Calculated properties

Formula & Space group & Case & Method & Remark & Result \\
\hline
(321)-oriented Nb$_4$WSi$_3$ surface & I4/mcm, tetragonal & - & DFT-r2SCAN & - & electron work function 4.3 eV \\
MnCo$_5$Al$_6$ & Cmmm, orthorhombic & - & DFT-r2SCAN & - & degree of elongation of the equilibrium particle shape 1.02; flatness of the equilibrium crystal habit 1; weighted surface energy γ̄ (Wulff shape) 2.131 J/m^2; formation energy of a 5-nanometer particle -0.267 eV atom⁻¹; sphericity of the Wulff shape 0.93 \\
La3ZrSb5 & P63/mcm & - & r2SCAN+rVV10 & - & B$_0$ 66 GPa \\
ZrCu$_2$Cd & Fm$\bar{3}$m, cubic & - & DFT-r2SCAN & - & B$_0$ 127 GPa \\
CsTmW2O8 & P-3m1 & - & DFT-HSE06 & 4f moments left out & net magnetic moment μ 0.0 μB/atom \\
Y2Pt3In5 & Cmc21 & - & DFT-r2SCAN & - & formation enthalpy -0.9 eV atom⁻¹ \\
NaInSn$_2$ & P2$_1$2$_1$2$_1$, orthorhombic & temperature: 300 & Boltzmann equation in PET-MAD, on a structure that the potential relaxed and DFT didn't & - & wave-like tunneling fraction of κ$_L$ at room temperature from the Boltzmann transport equation with a machine learning potential 18.45 %; 4-phonon scattering normalised by total scattering for heat-transporting modes at room temperature (phonon Boltzmann equation, MLFF) 15.5 %; phonon mean-free-path at a normalised accumulated thermal conductivity of 0.5 at room temperature (Peierls–Boltzmann equation, ML interatomic potential) 15.9 nm; lattice thermal conductivity κ$_a$ at room temperature (Boltzmann transport, ML potential) 0.89 W/m·K; lattice thermal conductivity along the b axis at room temperature from the Boltzmann transport equation with a machine-learning potential 0.64 W/m·K; lattice thermal conductivity along [001] at room temperature obtained by solving the BTE with MLIP force constants 0.70 W/m·K \\
BaPd$_3$Au$_2$ & P6/mmm, hexagonal & - & DFT-r2SCAN & +1.26 eV and +0.90 eV on other faces & difference in adsorption energies (H minus S) at the r²SCAN level 0.90 eV \\
NaScP$_2$S$_6$ & P$\bar{3}$1c, trigonal & - & DFT-HSE06 & - & computed bandgap 3.6 eV \\
Hf$_6$C$_2$N$_3$ & P$\bar{3}$1m, trigonal & - & DFT-r2SCAN & - & net magnetic moment μ 0.0 μB/atom \\
Hf$_4$Al$_3$C$_6$ & P6$_3$/mmc, hexagonal & - & DFT-r2SCAN & - & crystal density 9.25 g cm⁻³; formation energy with respect to competing phases -1 meV/atom; E$_{coh}$ 7.07 eV atom⁻¹; N(E$_F$) 0.06 per eV per atom \\
In$_4$GeSe$_4$ & Pa$\bar{3}$, cubic & - & DFT-HSE06 & - & computed bandgap 1.5 eV \\